DFT results

## InGaZnO4 quenched into the amorphous state at 3 K ps⁻¹, Zn atom (bonded to 5 O; 3.82 Å from the defect) at an O vacancy (charge +2; the missing O was bonded to 2 In, 1 Ga and 1 Zn; nearest metals In at 2.4 Å, In at 2.5 Å, Zn at 2.5 Å, Ga at 2.9 Å and Ga at 3.4 Å)
DFT (r2SCAN) results
remark: such values missed their lab check; a learned potential made the glass
⁶⁷Zn quadrupolar coupling constant C_Q: 22.8 MHz
asymmetry parameter η of the electric field gradient tensor: 0.66